Within vdW-DF3-opt2, Al4NiAg2 [R-3m, no. 166] is found to have a density of states within about 0.2 eV of the Fermi level of 0.284 states/eV per atom.